Simulation summary

## tetragonal Sc$_{2}$Ir$_{5}$AlSi$_{2}$ in P4/mbm
DFT-r2SCAN results
ε$_{2}$ at 0.5 eV excluding the intraband (Drude) term: 63
ε$_{2}$ at 0.75 eV excluding the intraband (Drude) term: 26
ε$_{2}$ at 1 eV excluding the intraband (Drude) term: 16
ε$_{2}$ at 1.25 eV excluding the intraband (Drude) term: 14
ε$_{2}$ at 1.5 eV excluding the intraband (Drude) term: 12
ε$_{2}$ at 2 eV excluding the intraband (Drude) term: 12

## rhombohedral NaPtF$_{6}$ in R$\bar{3}$
DFT-r2SCAN results
ε$_{2}$ at 3 eV excluding the intraband (Drude) term: 1.5
ε$_{2}$ at 5 eV excluding the intraband (Drude) term: 0.00

## cubic Ti$_{2}$CrCo in Fm$\bar{3}$m
DFT-r2SCAN results
ε$_{2}$ at 0.5 eV excluding the intraband (Drude) term: 25
ε$_{2}$ at 0.75 eV excluding the intraband (Drude) term: 28
ε$_{2}$ at 1 eV excluding the intraband (Drude) term: 34
ε$_{2}$ at 1.25 eV excluding the intraband (Drude) term: 32
ε$_{2}$ at 1.5 eV excluding the intraband (Drude) term: 31
ε$_{2}$ at 2 eV excluding the intraband (Drude) term: 17

## rhombohedral Ca$_{3}$LaTl$_{4}$ in R$\bar{3}$m
DFT-r2SCAN results
ε$_{2}$ at 3 eV excluding the intraband (Drude) term: 7.4
ε$_{2}$ at 5 eV excluding the intraband (Drude) term: 6.5